Task: estimate the HSE06 result for MgCu2GeTe4 in I-42m (at 2 GPa).
Answer: theoretical lowest direct band-gap energy E_dir 1.095 eV

Task: estimate the r2SCAN0 result for In₂Ga₂S₃Se in R3m ((0001) biaxial strain, ε = +1%).
Answer: theoretical lowest direct band-gap energy E_dir 2.366 eV

Experimentally, unstrained MgWO4 (wolframite, P2/c) has a band gap of 4.06 eV (direct, optical absorption).
Task: estimate the HSE06 result for wolframite-type MgWO4 in P2/c (+1% biaxial strain in the (001) plane).
Answer: theoretical lowest direct band-gap energy E_dir 5.020 eV, energy relative to the unstrained structure 1.667 meV/atom and direction-averaged in-plane stress σip (positive for tension) 2.422 GPa

Task: estimate the GLLB-SC result for Na₃InI₂Cl₄ in P-1.
Answer: theoretical lowest direct band-gap energy E_dir 3.873 eV